We ran DFT-LDA on monoclinic ordered TiGe0.4Si0.6 (P2/m, no. 10) (pressurized to 4.5 GPa) (remark: doubtful) and found that its density of states within about 0.2 eV of the Fermi energy is 0.555 states/eV per atom. We ran LDA (VWN) on L12 Fe3Ga (Pm-3m, no. 221) (ε_[111] = -1.5%, uniaxial) and found that its density of states within about 0.2 eV of the Fermi energy is 0.664 states/eV per atom, its Fermi-surface average of v_F is 2.556 10⁵ m/s, its spin polarization near the Fermi level is 4.74 % and its highest spin moment of any atom is 2.247 μ_B. Experimentally, unstrained Fe3Ga (Fm-3m) has an ordered moment of 2.18 μB (for Fe, 298 K, site D). When tetragonal KSnTe2 (I4/mcm, no. 140) is calculated with r2SCAN+D3(BJ), the density of states within about 0.2 eV of the Fermi energy is 0.290 states/eV per atom. We ran DFT-LDA on orthorhombic Nb3FeCu (Fmmm, no. 69) and found that its density of states within about 0.2 eV of the Fermi energy is 1.212 states/eV per atom. When orthorhombic Ru4CoNi3 (Imm2, no. 44) is calculated with BEEF-vdW, the density of states within about 0.2 eV of the Fermi energy is 1.159 states/eV per atom, the spin polarization near the Fermi level is -3.08 % and the highest spin moment of any atom is 1.100 μ_B. When tetragonal Mn2NiMg3 (P4/mmm, no. 123) is calculated with WC, the density of states within about 0.2 eV of the Fermi energy is 0.748 states/eV per atom, the spin polarization near the Fermi level is -56.49 % and the highest spin moment of any atom is 3.215 μ_B. We ran GFN1-xTB (tight binding) on Zr3Se (Cmcm) (+4.5% uniaxial strain along [010]) and found that its density of states within about 0.2 eV of the Fermi energy is 3.430 states/eV per atom. When rhombohedral Hf5Ga2B3 (R-3m, no. 166) (lattice fixed to that of Hf5Ga2C3) is calculated with DFT (PBEsol), the density of states within about 0.2 eV of the Fermi energy is 0.588 states/eV per atom. When tetragonal Ni3Pt4Cu (P4/mmm, no. 123) (ε_[001] = +1%, uniaxial) is calculated with HSE06 hybrid DFT, the density of states within about 0.2 eV of the Fermi energy is 0.339 states/eV per atom, the spin polarization near the Fermi level is -29.62 % and the highest spin moment of any atom is 1.334 μ_B. When orthorhombic Co2S (Cmcm, no. 63) (under +4.5% shear between [001] and [100]) is calculated with rev-vdW-DF2, the density of states within about 0.2 eV of the Fermi energy is 1.053 states/eV per atom, the strain energy is 10.45 meV/atom and the shear stress τ is 5.339 GPa. We ran DFT (PBEsol) on BaSrCuP2 (Cmc21) (+2% biaxial strain in the (001) plane) and found that its density of states within about 0.2 eV of the Fermi energy is 0.627 states/eV per atom, its strain energy is 4.925 meV/atom and its mean biaxial stress (tension positive) is 1.505 GPa. When trigonal Pt2Ga2Sn (P-3m1, no. 164) is calculated with DFT (PBEsol), the density of states within about 0.2 eV of the Fermi energy is 0.267 states/eV per atom.